First-principles data

crystal & space group & system & functional & remark & net spin moment [μB/atom] & measured \\
\hline
VNbO4 & F222 & - & GGA-PBEsol & - & 0.30 & - \\
MnCrNb2P2 (100) & Pmn2_1 & 7.0 Å thick film & AM05 & - & 0.54 & - \\
CrAu4 & I4/m & (110) surface, 13.9 Å film & LDA & - & 0.77 & - \\
titanium monosilicide (TiSi) & - & (010) slab, ~8 Å thick, outermost Ti replaced by Mo & AM05 & - & 0.00 & - \\
hexagonal CoMnGe & - & - & GGA-PBEsol & - & 1.02 & saturation moment per atom 0.92 μB (Ni2In type) \\
CrVTe3 & R-3 & - & GGA-PBEsol & - & 1.01 & - \\
NiCoMn2 & P4/mmm & - & PW91 & - & 2.18 & - \\
H2NiO2 & P-3m1 & 2D form, 1-layer-thick film & r²SCAN & - & 0.40 & - \\
L10 NiFe (110) & P4/mmm & 5.2 Å thick film & AM05 & - & 1.74 & - \\
CoMnGe2 & P6/mmm & - & r²SCAN & - & 0.49 & - \\
rhombohedral chromium trichloride & - & 2D form, 2-layer & LDA+U & - & 0.75 & - \\
GdZn & Pm-3m & (110) surface, 7.7 Å film & GGA-PBE & - & 3.69 & - \\
Ni3FeB2 (110) & Fmm2 & 3.6 Å thick film & GGA-PBEsol & not the ground state & 0.51 & - \\
PtMnSe3S & - & 2D form & PBE+U & - & 0.50 & - \\
CoRh & C2/m & - & LDA & - & 0.96 & - \\
Ni4Pd2Fe & C2/m & - & GGA-PBEsol & - & 0.86 & - \\